DFT results

PET-OMat-S (machine-learned potential) predicts that Ti2CoCu (space group Fm-3m, No. 225) (remark: without LO-TO splitting) has an ω_max(Γ) of 253 1/cm.